Calculated properties

With PBEsol, we obtain for full-Heusler Co2FeAl (remark: doubtful: the average over energy may be far from the value at the Fermi level itself, and can even change the other way) an electron spin polarization in an energy window around EF of -4.12 %.
With PBEsol, we obtain for the (100) surface of HfVO4 (P-421m) (7.0 Å thin film) (remark: doubtful: differences from other cells or methods may come from unequal k-meshes, smearings or other settings) an electron spin polarization in an energy window around EF of 99.30 %.
With PBEsol, we obtain for MnFeRh2 (Fm-3m) an electron spin polarization in an energy window around EF of 1.84 %, a shear modulus (VRH average) of 94.87 GPa, an aggregate Young's modulus Y (VRH) of 245.8 GPa, a maximum zone-centre phonon frequency ω_max of the modelled cell of 243.1 cm⁻¹, a direction-averaged Drude plasma frequency of 3.878 eV and a bulk resistivity × MFP, directional mean of 12.00 10⁻¹⁶ Ω m².
Calculations on the (111) surface of awaruite (Ni3Fe) (4.1 Å thin film) with PBE (remark: doubtful) yield an electron spin polarization in an energy window around EF of -72.44 %.
Calculations on the (110) surface of CsCl-type CoFe (5.9 Å thin film) with r²SCAN (remark: doubtful) yield an electron spin polarization in an energy window around EF of -56.92 %.
Calculations on a neutral Ce antisite on the Mn site in CeMn2Ge2 (I4/mmm) (25-atom supercell) with PBEsol (remark: doubtful) yield an electron spin polarization in an energy window around EF of -15.63 % and a net magnetic moment of the simulation cell (spin only) of 16.74 Bohr magnetons.
Calculations on Ti2MnOs (Fm-3m) with PBEsol (remark: doubtful) yield an electron spin polarization in an energy window around EF of -38.86 % and a maximum local spin moment of 0.823 Bohr magnetons.
With PBE, we obtain for the (110) surface of B2 FeRh (Pm-3m) (10.6 Å film) an electron spin polarization in an energy window around EF of -67.32 % and a maximum local spin moment of 3.272 Bohr magnetons.
Calculations on the (11-20) surface of NiAg (P-6m2) (5.5 Å thin film) with PBE (remark: doubtful) yield an electron spin polarization in an energy window around EF of -67.86 %.
Calculations on a (001)-cut slab of Cu (copper) (about 14 Å thick, with cobalt in place of the outermost copper) with PBEsol yield an electron spin polarization in an energy window around EF of -60.45 % and a maximum local spin moment of 1.819 Bohr magnetons.
Calculations on a two-dimensional crystal of ScVTe10 (Amm2) (layer count 2) with LDA yield an electron spin polarization in an energy window around EF of 44.22 % and a maximum local spin moment of 0.854 Bohr magnetons.
With PBEsol, we obtain for a (111)-cut slab of MnPt3 (about 9 Å thick, with niobium in place of the outermost manganese) an electron spin polarization in an energy window around EF of 28.70 % and a maximum local spin moment of 3.768 Bohr magnetons.
Calculations on a Sr atom occupying a Ba lattice site in hexagonal barium cobaltite (doped with 25% strontium) with revTPSS yield an electron spin polarization in an energy window around EF of -82.42 %, a net magnetic moment of the simulation cell (spin only) of 4.013 Bohr magnetons and a maximum local spin moment of 0.781 Bohr magnetons.
With PBE, we obtain for Ba2Mn3As2O2 (I-4m2) (remark: doubtful: the average over energy may be far from the value at the Fermi level itself, and can even change the other way) an electron spin polarization in an energy window around EF of -23.35 %.
Calculations on the (11-20) surface of MnCoGe (P63/mmc) (6.0 Å thin film) with PBEsol (remark: doubtful) yield an electron spin polarization in an energy window around EF of -23.42 %.
With LDA, we obtain for the (11-20) surface of MnBi (P63/mmc) (4.1 Å film) an electron spin polarization in an energy window around EF of -26.56 % and a maximum local spin moment of 3.092 Bohr magnetons.